Simulation summary

the gas-phase abstraction AlCl3 + H → AlCl2 + HCl
functional: transition-state theory with Eckart tunneling on PBE0-D3(BJ)//ωB97X-D3(BJ)
decadic logarithm of the reaction rate constant in cm³ per molecule per second at 100 °C in the high-pressure limit: -16.6
decadic logarithm of the reaction rate constant in cm³ per molecule per second at 200 °C in the high-pressure limit: -15.2
decadic logarithm of the reaction rate constant in cm³ per molecule per second at 300 °C in the high-pressure limit: -14.3
decadic logarithm of the reaction rate constant in cm³ per molecule per second at 400 °C in the high-pressure limit: -13.7

gas-phase ligand exchange between IrH(CO)4 and SiH2Cl2 to form IrCl(CO)4 and SiH3Cl
functional: transition-state theory with Eckart tunneling on ωB97M-V//ωB97X-D3(BJ)
remark: not checked against measurements; part of the path wasn't followed, so the barrier may be higher
decadic logarithm of the reaction rate constant in cm³ per molecule per second at 100 °C in the high-pressure limit: -38.5
decadic logarithm of the reaction rate constant in cm³ per molecule per second at 200 °C in the high-pressure limit: -33.4
decadic logarithm of the reaction rate constant in cm³ per molecule per second at 300 °C in the high-pressure limit: -30.0
decadic logarithm of the reaction rate constant in cm³ per molecule per second at 400 °C in the high-pressure limit: -27.6

gas-phase ligand exchange between WOF4 and Zn(C2H5)2 to form WO(C2H5)F3 and Zn(C2H5)F
functional: transition-state theory with Eckart tunneling on PW6B95-D3(BJ)//ωB97X-D3(BJ) (ωB97X-V for some structures)
remark: not checked against measurements
decadic logarithm of the reaction rate constant in cm³ per molecule per second at 100 °C in the high-pressure limit: -17.1
decadic logarithm of the reaction rate constant in cm³ per molecule per second at 200 °C in the high-pressure limit: -16.8
decadic logarithm of the reaction rate constant in cm³ per molecule per second at 300 °C in the high-pressure limit: -16.5
decadic logarithm of the reaction rate constant in cm³ per molecule per second at 400 °C in the high-pressure limit: -16.3

gas-phase formation of CH3SiCl(CH3)SiH3 and CH4 from SiCl(CH3)3 and SiH4 by silylation
functional: transition-state theory with Eckart tunneling on r2SCAN-D4//ωB97X-D3(BJ)
remark: not checked against measurements
decadic logarithm of the reaction rate constant in cm³ per molecule per second at 100 °C in the high-pressure limit: -53.1
decadic logarithm of the reaction rate constant in cm³ per molecule per second at 200 °C in the high-pressure limit: -44.8
decadic logarithm of the reaction rate constant in cm³ per molecule per second at 300 °C in the high-pressure limit: -39.3
decadic logarithm of the reaction rate constant in cm³ per molecule per second at 400 °C in the high-pressure limit: -35.4

gas-phase reaction HfI4 + Si(OOH)(OSiH3)3 → Hf(OOSi(OSiH3)3)I3 + HI, second reactant: a molecular model of a hydroperoxide; surface modeled: silica
functional: transition-state theory with Eckart tunneling on PW6B95-D3(BJ)//ωB97X-D3(BJ)
remark: not checked against measurements; another of the model's groups binds in the highest saddle, which may lie too low; overstated, as the saddle lies below the reactants
decadic logarithm of the reaction rate constant in cm³ per molecule per second at 100 °C in the high-pressure limit: -12.7
decadic logarithm of the reaction rate constant in cm³ per molecule per second at 200 °C in the high-pressure limit: -13.6
decadic logarithm of the reaction rate constant in cm³ per molecule per second at 300 °C in the high-pressure limit: -14.1
decadic logarithm of the reaction rate constant in cm³ per molecule per second at 400 °C in the high-pressure limit: -14.5

the gas-phase protolysis NbBr5 + HCl → NbBr4Cl + HBr
functional: transition-state theory with Eckart tunneling on ωB97M-V//ωB97X-D3(BJ)
remark: this method missed its lab check on rates
decadic logarithm of the reaction rate constant in cm³ per molecule per second at 100 °C in the high-pressure limit: -16.8
decadic logarithm of the reaction rate constant in cm³ per molecule per second at 200 °C in the high-pressure limit: -16.0
decadic logarithm of the reaction rate constant in cm³ per molecule per second at 300 °C in the high-pressure limit: -15.5
decadic logarithm of the reaction rate constant in cm³ per molecule per second at 400 °C in the high-pressure limit: -15.1

gas-phase formation of SiH3SiHI2 and H2 from SiH2I2 and SiH4 by silylation
functional: transition-state theory with Eckart tunneling on r2SCAN-D4//ωB97X-D3(BJ)
remark: not checked against measurements
decadic logarithm of the reaction rate constant in cm³ per molecule per second at 100 °C in the high-pressure limit: -46.7
decadic logarithm of the reaction rate constant in cm³ per molecule per second at 200 °C in the high-pressure limit: -39.7
decadic logarithm of the reaction rate constant in cm³ per molecule per second at 300 °C in the high-pressure limit: -35.0
decadic logarithm of the reaction rate constant in cm³ per molecule per second at 400 °C in the high-pressure limit: -31.6

gas-phase reaction Hf(CH3O)3Cp + SiH3OH → Hf(OSiH3)(CH3O)3 + CpH, second reactant: a molecular model of a lone silanol, in its smallest model; surface modeled: silica
functional: transition-state theory with Eckart tunneling on PBE0-D3(BJ)//ωB97X-D3(BJ)
remark: not checked against measurements
decadic logarithm of the reaction rate constant in cm³ per molecule per second at 100 °C in the high-pressure limit: -20.4
decadic logarithm of the reaction rate constant in cm³ per molecule per second at 200 °C in the high-pressure limit: -19.4
decadic logarithm of the reaction rate constant in cm³ per molecule per second at 300 °C in the high-pressure limit: -18.7
decadic logarithm of the reaction rate constant in cm³ per molecule per second at 400 °C in the high-pressure limit: -18.2